Computed values

| formula | space group | system | method | theoretical bandgap [eV] |
|---|---|---|---|---|
| GeTiO4 | P21 | on the lattice of GeSiO4 | HSEsol | 5.78 |